HSE predicts that Zr2As in I4/mmm, No. 139 (under uniaxial strain of +1% in the [001] direction) has a lowest zone-center optical phonon frequency (negative if imaginary) of 96.21 cm⁻¹. r²SCAN predicts that PtMoO4 in I4_1md, No. 109 (with the lattice vectors of MnPtO4) has a lowest zone-center optical phonon frequency (negative if imaginary) of -125.2 cm⁻¹. GGA-PBEsol gives SnSi3 in Imm2, No. 44 (under uniaxial strain of +1.6% in the [001] direction) a lowest zone-center optical phonon frequency (negative if imaginary) of 41.79 cm⁻¹. HSE gives CuNiLa2 in Amm2, No. 38 a lowest zone-center optical phonon frequency (negative if imaginary) of 65.50 cm⁻¹.